Computed values

1. Nb3Ti5C2N6 (Pm), substitutional Sb on the Nb site (SbNb) (next to 1 C and 5 N), 1 out of 6: BEEF-vdW (remark: doubtful: it includes the strain energy of another functional's geometry) ΔE_sub 6.0 eV
2. Pt3TiCa2Si4 (C222): LDA N(E) within ~0.4 eV of EF 0.491 states/eV per atom
3. Ca2Pt3AuGe4 (P-4m2): optB88-vdW N(E) within ~0.4 eV of EF 0.434 states/eV per atom
4. W2Ta2C3Si (C2/m), (0 1 0) surface, film thickness 4.6 Å: HSE12s N(E) within ~0.2 eV of EF 0.306 states/eV per atom
5. NiPt2Mg (P4/mmm), neutral Mg vacancy (VMg), supercell size: 32 atoms: r²SCAN+rVV10 (remark: doubtful) total spin magnetic moment of the cell 9.785 μB
6. Mn5Fe3Co4Sn2Si2 (I-42m): HSE03 N(E) within ~0.4 eV of EF 0.497 states/eV per atom, spin polarization P close to the Fermi level -48.66 %, largest atomic spin magnetic moment 3.878 μB
7. AlGa5P5Sb (Pmm2), neutral Ga on the P site (GaP) (site 2 of 5), supercell size: 24 atoms: HSE03 computed HOMO-LUMO energy gap ΔEHL 0.000 eV, largest atomic spin magnetic moment 0.001 μB
8. Cr2V (I4/mmm): GGA-PBEsol a 2.857 Å, unit cell dimension c 8.605 Å, ρ 7.326 g/cc, average distance from each atom to its closest neighbor 2.460 Å, minimum distance between any two atoms 2.441 Å